Calculated properties

Task: estimate the r2SCAN meta-GGA result for an O atom (bonded to 2 Ga and 1 Zn at 1.82 to 1.94 Å) (the lower in coupling of 2 such) in reduced-density amorphous InGaZnO4 (ρ = 4.75 g cm⁻³) (melt-quench model no. 6, without defects) (remark: such values missed their lab check; a learned potential made the glass).
Answer: ¹⁷O quadrupolar coupling constant C_Q 5.25 MHz and asymmetry parameter of the nuclear quadrupole interaction 0.55